Computed values

* ZrCuKTe2S (Cmcm): r2SCAN+rVV10 mean Bader charge (K) 0.80 e, mean Bader charge (Cu) 0.31 e, mean Bader charge (Zr) 1.90 e, mean Bader charge (Te) -0.93 e, mean Bader charge (S) -1.16 e
* Rh3TbB2 (P6/mmm): r2SCAN mean Bader charge (Tb) 1.63 e, mean Bader charge (Rh) -0.48 e, mean Bader charge (B) -0.10 e
* Cu2Ca6Si7 (C2/m): r2SCAN mean Bader charge (Ca) 1.35 e, mean Bader charge (Cu) -0.42 e, mean Bader charge (Si) -1.03 e
* PdSeO4 (C2/c): r2SCAN mean Bader charge (Pd) 1.05 e, mean Bader charge (Se) 2.90 e, mean Bader charge (O) -0.99 e
* Pt5FeV4 (P4/mmm): r2SCAN mean Bader charge (V) 1.12 e, mean Bader charge (Fe) 0.69 e, mean Bader charge (Pt) -1.03 e
* PtPd9Ni2 (P4/mmm): r2SCAN mean Bader charge (Ni) 0.38 e, mean Bader charge (Pd) -0.06 e, mean Bader charge (Pt) -0.23 e
* Bi4Pd5 (I4/m): r2SCAN mean Bader charge (Pd) -0.34 e, mean Bader charge (Bi) 0.43 e
* Rb2PtI6 (Fm-3m): r2SCAN+rVV10 mean Bader charge (Rb) 0.85 e, mean Bader charge (Pt) 0.14 e, mean Bader charge (I) -0.31 e